Calculated properties

| formula | space group | method | free-carrier plasma frequency [eV] | r.m.s. Fermi speed [×10⁵ m/s] | ρ$_{0λ}$ product [×10⁻¹⁶ Ω m²] | ħω_p,min [eV] | plasma frequency along the direction where it is highest [eV] | resistivity–mean free path product along the best axis [×10⁻¹⁶ Ω m²] |
|---|---|---|---|---|---|---|---|---|
| BaAg2AlS4 | I222 | DFT-r2SCAN | 1.95 | 2.75 | 40.8 | 1.87 | 2.10 | 34.2 |
| Y6Pt2C | P21/c | DFT-r2SCAN | 1.66 | 1.69 | 32.5 | 1.53 | 1.83 | 26.1 |